Simulation summary

Calculations on CaLa$_{2}$GaO (space group P4/mmm) with DFT-r2SCAN yield a n(La 5d) per atom summed over filled states of 2.1, a DOS-weighted average of E − E$_{F}$ over occupied La 5d states of -2.01 eV, a n(La 4f) per atom summed over filled states of 0.1, a DOS-weighted average of E − E$_{F}$ over occupied La 4f states of -2.61 eV, a n(Ga 4s) per atom summed over filled states of 1.3 and a DOS-weighted average of E − E$_{F}$ over occupied Ga 4s states of -5.82 eV.

Calculations on Ca$_{4}$Pd$_{3}$Au (space group Pmm2) with DFT-r2SCAN yield a shear modulus of 23.1 GPa, a Young modulus of 60.6 GPa, a Poisson's ratio of 0.31, a mass per unit volume of 5.92 g/cm³, a modulus of hydrostatic compression of 52.8 GPa and a universal anisotropic index of 0.55.

Calculations on gillespite II (BaFeSi$_{4}$O$_{10}$) with r2SCAN+U yield an average Bader volume per Ba atom of 24.7 Å³, an average Bader volume per Fe atom of 15.0 Å³, an average Bader volume per Si atom of 2.7 Å³ and an average Bader volume per O atom of 17.4 Å³.

Calculations on Ni$_{2}$RhIr$_{2}$ (space group P$\bar{3}$m1) with DFT-r2SCAN yield a reflectance at a wavelength of 450 nm of 71 %, a reflectance at a wavelength of 550 nm of 74 %, a reflectance at a wavelength of 633 nm of 76 % and a reflectance at a wavelength of 650 nm of 76 %.